Simulation summary

Compound & Case & Theory & Remark & Unrelaxed removal energy of neutral SiH (all atoms fixed) [eV] \\
\hline
H-terminated Si(100)-(2×1) (one H per dimer atom) & recoil ejection of SiH from the surface, COM kick to SiH along the outward normal, 3 Si-Si bonds to slab, group's Si at depth 1.39 Å from topmost atom, A$_{cell}$ = 1.18 nm², T = 0 K & HSE06 on r2SCAN geometries & the same calculation in r2SCAN missed its lab check on differences between elements' cohesive energies & 7.18 \\